DFT results

Compound & Space group & Case & Theory & Remark & Result \\
\hline
three-coordinated Si bonded to one Ge, one O and one Si near the interface of HfO2/SiO2 on Si0.5Ge0.5(001) biaxially strained to Si & - & 0.4 Å into the Si0.5Ge0.5 from interface 4, the lower (001) face of Si0.5Ge0.5 against SiO2, total charge 0, reaction: Si• + H2 → Si-H + H & HSE06 + transition-state theory with a kT/h prefactor & one path at one site in one model; the released atom ends up bonded, not free; this method missed its lab check & decadic logarithm of the forward rate constant in 1/s, corrected for zero-point energy, at 125 °C 2.2; decadic logarithm of the forward rate constant in 1/s, corrected for zero-point energy, at 400 °C 6.8 \\
layered hexagonal (held flat) Al0.67Sc0.33N with Zn on 12.5% of the cation sites and compensating vacancies on 4.17% of the N sites & - & stress-free, one quasi-random Al26Sc16Zn6N46 cell & DFT (LDA) & not checked against measurements & energy difference from the wurtzite phase, E − E_wurtzite 9.7 meV per formula unit \\
interstitial O in amorphous In-Ga-Zn oxide (In:Ga:Zn = 4:1:1) & - & at a site where it rests at charge 0 as a peroxide ion, with O bonded to In at 2.12 Å, In at 2.29 Å, and O bonded to Ga at 2.07 Å, In at 2.17 Å, In at 2.49 Å, Fermi level at the conduction band minimum, against ½O2 & hybrid DFT (HSE06) & a learned potential made the glass; not checked against measurements, and a related check on crystals missed; one site in one model & energy of formation for charge state 0 0.73 eV \\
silicon (100) surface (2×1) whose dimers each carry one hydrogen atom and one OH group, with all the groups on the same side of the row & - & intact adsorbed AlHMe2, surface coverage 0.85 nm⁻² & r2SCAN on r2SCAN+rVV10 geometries & - & adsorbate-induced vacuum level shift relative to the adsorbate-free surface 0.56 eV \\
the reaction Ir(EtCp)* → Ir(cyclo[C(CHCH3)CHCHCHCH])* + H* on Si-terminated IrSi(011) (axes b < a < c) & - & - & rev-vdW-DF2 & this method missed its lab check; the barrier may be too low, as DFT didn't follow the whole path & activation energy from the adsorbed reactant 0.85 eV \\
conversion of (acac)Al(CH3CH(CH2)CH3)2* to (acac)Al(CH3CH(CH2)CH3)* plus CH3CH(CH2)CH3* on RhAl(110) terminated by both Al and Rh atoms & - & acac: acetylacetonate & rev-vdW-DF2 & this method puts whole depositions too far uphill & ΔrE for separately adsorbed species -0.52 eV \\
am-Al2O3 with a surface OH concentration of 7.2 per nm² & - & surface Al atom (bonded to 5 O, and to F of the adsorbate; 2.0 Å below the adsorbate-free surface's top heavy atom) beside intact adsorbed CH3F, surface coverage 0.90 nm⁻² & r2SCAN on r2SCAN+rVV10 geometries & one small patch, and a learned potential made the glass; the surface is metastable, as it has a lower form & initial-state Bader charge of Al (no core hole) 2.52 e; QTAIM charge of Al in the presence of the core hole, including the hole's charge 2.98 e \\
acac_ad + CH3CH2OH_ad → Hacac_ad + CH3CH2O_ad on the (110) surface of Mo & - & Hacac: acetylacetone (enol), acac: acetylacetonate & harmonic transition-state theory on RPBE//rev-vdW-DF2 & a lower minimum lies just before the saddle & log10 of the forward reaction rate per site in s⁻¹ at unit coverages and 200 °C 9.1; log10 of the forward reaction rate per site in s⁻¹ at unit coverages and 300 °C 9.6; log10 of the forward reaction rate per site in s⁻¹ at unit coverages and 400 °C 10.0 \\
amorphous SiO2 film surface with an areal OH density of 4.1/nm² & - & reaction Ru(chd)(CO)3 → Ru(chd)(CO)2* + CO (Ru(chd)(CO)3 = tricarbonyl(1,3-cyclohexadiene)ruthenium) at a full inhibitor layer of trimethoxy(propyl)silane (bound by Si(nPr)(OMe)3 + H* → SiC5H13O2* + CH4O; 2.8 per nm²), less one molecule per cell,, 1.45 nm² supercell, gas pressure 10 Pa & transition-state theory on rev-vdW-DF2//r2SCAN+rVV10 & not checked against measurements; an unconfirmed saddle; one patch of a glass that a learned potential made; the separated products may be too high; the slab has a lower form; with estimated vibrations & log10 of net reaction events per site per second at 150 °C, disregarding competing reactions -14.4; log10 of net reaction events per site per second at 250 °C, disregarding competing reactions -12.0; log10 of net reaction events per site per second at 350 °C, disregarding competing reactions -10.3 \\
hydrogen adatom on CO-precovered rhodium (111) (4.0 × 10¹⁴ CO per cm²) & - & cell cross-section 1.01 nm^2 & r2SCAN+rVV10//rev-vdW-DF2 & the same calculation in rev-vdW-DF2 missed its lab check on clean surfaces; the slab's lower magnetic state isn't used & energy of formation from H2(g) -0.62 eV; shift in adsorption energy vs. the clean surface (positive if weaker) 0.02 eV \\
wurtzite AlN & P63mc & B on N's site, charge +4, B relaxed off the site, like an interstitial beside a vacancy, no free-carrier scattering, 1e20 defects/cm³, averaged over directions & HSE06 (partly with r2SCAN force constants) + T-matrix and Boltzmann transport & the same calculation in r2SCAN missed its lab check on dopants that give free carriers; the defect's scattering is probably a little low & relative lowering of the 300 K lattice thermal conductivity 65 %; additional thermal resistivity at 300 K 5.4 m K/kW \\
gas-phase dissociative ionization e⁻ + TiCpH3 → TiCpH2 + H⁺ + 2 e⁻ & - & - & B2GP-PLYP-D3(BJ)//ωB97X-D3(BJ) & not checked against measurements & thermochemical threshold at 0 K 15.98 eV \\
bilayer of H-WSTe (Te-W-S from the bottom) on WSe2 with its upper layer shifted 1/6 of the cell's long diagonal from AbA AbA stacking & - & sites lettered from the bottom, anions in capitals, strained to a common lattice, AbA BcB is at 1/3 & r2SCAN+rVV10 & not checked against measurements & total energy minus that of the AbA BcB stacking sequence 37.06 meV per unit cell; interlayer distance between facing atomic planes 3.819 Å; change in electrostatic potential from the bottom vacuum to the top vacuum -1399.2 mV \\
surface reaction SiClCH3* → SiCH3* + Cl* on the Si-terminated PtSi(011) surface (axes b < a < c) & - & - & harmonic transition-state theory on optB88-vdW//rev-vdW-DF2 & the same calculation in rev-vdW-DF2 missed its lab check on barriers & log10(kf/s⁻¹) at 200 °C 8.6; log10(kf/s⁻¹) at 300 °C 9.3; log10(kf/s⁻¹) at 400 °C 9.8; log10 of the backward rate constant in site⁻¹ s⁻¹ at 300 °C and unit coverages 5.8 \\
loss of neutral OH on electron ionization of gas-phase Bi(OH) to leave Bi⁺ and 2 free electrons & - & - & r2SCAN-D4//ωB97X-D3(BJ) & not checked against measurements; an atom's spin-orbit lowering may be too small & thermochemical threshold at 0 K 10.21 eV \\
thermal ALD of Ru on Ru(0001) from RuH2(PF3)4, then O3 & - & doses: 10 Pa for 2 s then 100 Pa for 10 s, with 5 s purges & a mean-field microkinetic model on optB88-vdW//rev-vdW-DF2 (worse than guessing on published processes) & this model missed its lab check; near this end, growth that counts as self-limited may still rise with the dose & ALD window lower temperature limit, 50–400 °C scan 150 °C \\
a-In–Ga–Zn–O with cation ratio In:Ga:Zn = 1:3:6 & - & Zn atom (bonded to 4 O; to 5 O without the defect; 3.75 Å from the defect) at interstitial H (charge -1; as H on metal; nearest metals Zn at 1.7 Å, In at 1.9 Å, Zn at 2.8 Å, Zn at 2.9 Å and Zn at 3.2 Å) & DFT (r2SCAN) & not checked against measurements; a learned potential made the glass; usually not the lowest form at this charge; without the cell's charged background, about 0.2 eV higher per unit of positive charge; with the core hole its sign may differ & initial-state chemical shift of the Zn 1s binding energy from its mean in the defect-free film -0.16 eV; initial-state Zn 1s core-level binding energy shift relative to the same atom in the defect-free structure -0.06 eV \\
D023 Pd3In & - & r2SCAN-relaxed structure & DFT (PBEsol) & - & specific Sharvin conductance, (001) plane 0.197 ×10¹⁵ S/m²; specific Sharvin conductance, (100) plane 0.236 ×10¹⁵ S/m²; specific Sharvin conductance, (110) plane 0.230 ×10¹⁵ S/m²; specific Sharvin conductance, (101) plane 0.233 ×10¹⁵ S/m²; specific Sharvin conductance, (111) plane 0.231 ×10¹⁵ S/m² \\
atomic H adsorbed on Si-terminated tetragonal MoSi2(112) precovered with 2.4 N(CH3)2 per nm² & - & cell cross-section 1.24 nm^2 & rev-vdW-DF2 & this method missed its lab check on clean surfaces & energy of formation from H2(g) -0.41 eV; shift in adsorption energy vs. the clean surface (positive if weaker) 0.11 eV \\
Ge (Fd-3m) with Sn on 1.85% of the Ge sites (8.1×10²⁰ cm⁻³) & - & periodic array of neutral dopants, at the undoped r2SCAN lattice, no spin-orbit coupling, conduction band edge taken at L & DFT (r2SCAN) & not checked against measurements & host-core-aligned shift of the valence band maximum (VBM) with doping 0.031 eV; unfolded weight at the valence band edge Ev 99 %; Sn character at the top of the valence band 3.2 %; ΔEC on doping (host-core aligned) 0.023 eV; remaining spectral weight at the bottom of the conduction band 98 %; Sn contribution to the conduction band minimum 1.1 % \\
BCl3 adsorbed on Ir(111), with a quarter layer of O in fcc hollows (2×2) & - & coverage 0.98 per nm², intact & r2SCAN+rVV10 & partly dissociated, with a bond stretched by over 18%; a bond of the surface opens & d_min(Cl_ads-Ir_surf) 2.38 Å; d_min(B_ads-O_surf) 1.33 Å; largest B-Cl bond length change, adsorbed minus free molecule 0.372 Å \\
As_S defect in a free-standing 2H-WS2 monolayer & - & - & hybrid DFT (HSE06) & such sites, shapes and spins missed their lab check & shortest As–W interatomic distance at charge +1 2.57 Å; Bader charge of As for the defect in charge state +1 -0.23 e; total spin magnetisation (q = 0) 1 Bohr magnetons; shortest As–W interatomic distance at charge 0 2.55 Å; Bader charge of As for the defect in charge state 0 -0.28 e; total spin magnetisation (q = -1) 0.0 Bohr magnetons \\
LiNbO3-type LiTaO3 & - & aluminum-for-tantalum substitution & DFT (r2SCAN) & this charge state isn't settled & distance between Al and its nearest neighbor O in the -1 charge state 1.89 Å; off-center displacement of Al (charge state -1) 0.11 Å; distance between Al and its nearest neighbor O in the -2 charge state 1.89 Å; off-center displacement of Al (charge state -2) 0.02 Å \\
gallium zinc oxide (amorphous, 2 Ga per 1 Zn) & - & Zn atom (bonded to 4 O at 1.88 to 1.99 Å), non-defective cell, melt-quench realization 1 & HSE06 on r2SCAN geometries & such values missed their lab check; a learned potential made the glass & electric quadrupole interaction constant C_Q(⁶⁷Zn) 14.5 MHz \\
individual tungsten atom adsorbed on TiN(111) with a full oxygen adlayer continuing the nitrogen sublattice & - & - & transition-state theory on rev-vdW-DF2 with r2SCAN+rVV10's prefactor & the same calculation in r2SCAN+rVV10 missed its lab check on barriers; an idealized termination & site-to-site jump frequency per path along the easiest direction at 25 °C 4.4e-12 s⁻¹; site-to-site jump frequency per path along the easiest direction at 100 °C 3e-07 s⁻¹; site-to-site jump frequency per path along the easiest direction at 250 °C 0.097 s⁻¹; site-to-site jump frequency per path along the easiest direction at 400 °C 110 s⁻¹ \\
La_Hf in W(001)/o-Hf0.5Zr0.5O2/W(001) & - & 2.4 Å off the electrode's outermost plane at interface 1, site: 6 O, 7.5×10¹³ per cm² & DFT (r2SCAN) & one site in one model; includes another atom's leaving its site; not checked against measurements & defect formation energy at the Fermi energy of the electrode relative to double-hcp lanthanum and hcp hafnium -0.72 eV \\
SiO2/Si(001) under 1.5% biaxial compressive strain & - & Si atom (bonded to 4 Si at 2.33 to 2.34 Å; 2.6 Å from the defect's centre; 8.9 Å into the Si from the interface) at interstitial H (charge -1; 9.0 Å into the Si from the interface) in a stack & PBEsol ΔSCF on HSE06 geometries & atoms' shifts narrowly missed their lab check; one small model of the interface; the frozen core made Si's shifts 12% too large in test molecules & BE(Si 2p) − mean BE(Si 2p inside defect-free Si) -0.48 eV; initial-state (IS) core-level shift ΔEIS of Si 2p, with the mean binding energy inside the defect-free silicon taken as zero -0.44 eV; screening contribution to the Si 2p binding-energy shift with respect to the average inside the silicon without the defect -0.04 eV \\
clean β-Si3N4(0001) slab & - & Cl atom (bonded to Si, and to Si of the surface; Cl-Si 2.20 Å, Cl-surface Si 2.26 Å; one of 2 alike) of intact adsorbed SiCl4, surface coverage 0.67 nm⁻² & PBEsol ΔSCF on r2SCAN+rVV10 geometries & not checked against measurements; the surface is metastable, as it has a lower form; at best metastable, as a reacted form is lower & Cl 2p3/2 BE shift (reference: Cl attached to Si in SiCl4 vapor) -0.15 eV \\
a-In–Ga–Zn–O with cation ratio In:Ga:Zn = 2:1:3 & - & In atom (with a share of the trapped electrons; neighbours O at 2.15, 2.31, 2.35 and 2.40 Å; nearest metal Zn at 2.76 Å; 4.5 Å from the defect) at interstitial H (charge -1; as a hydroxyl; nearest metals Zn at 2.4 Å, Zn at 2.6 Å, In at 2.7 Å, In at 2.7 Å and Zn at 2.8 Å) & LAK on r2SCAN geometries & such values missed their lab check, which had only other elements; a learned potential made the glass; it may ionize in a larger cell; metals trap two of the electrons, and in HSE06 such forms are almost never as stable as charge +1; includes a lasting rearrangement of the glass & C_Q(¹¹⁵In) -354 MHz; EFG asymmetry parameter η 0.24 \\
the gas-phase reaction Hf(CH3)2Cp2 + B(OH)(OSiH3)2 → Hf(OB(OSiH3)2)(CH3)Cp2 + CH4 & - & second reactant: a molecular model of boron's hydroxyl; surface modeled: silica & ωB97M-V//ωB97X-D3(BJ) & - & Eckart tunnelling correction κ for the highest-energy TS at 100 °C 1.3; Eckart tunnelling correction κ for the highest-energy TS at 200 °C 1.2; Eckart tunnelling correction κ for the highest-energy TS at 300 °C 1.1; Eckart tunnelling correction κ for the highest-energy TS at 400 °C 1.1 \\
gas-phase dissociative electron attachment e⁻ + SiH3CH2SiH2Me → SiH3CH2SiH2⁻ + CH3 & - & parent molecule: 1,3-disilabutane & ωB97M-V//ωB97X-D3(BJ) & not checked against measurements & thermochemical threshold at 0 K 2.35 eV \\
wurtzite AlN with 25% B on the cation sublattice, the B atoms occupying only every other basal plane & - & stress-free conditions, Al36B12N48 computational cell, concerted polarization reversal of the whole cell via the layered hexagonal geometry & DFT (r2SCAN) & - & switched charge density along c divided by two (Ps) 150.1 μC cm⁻² \\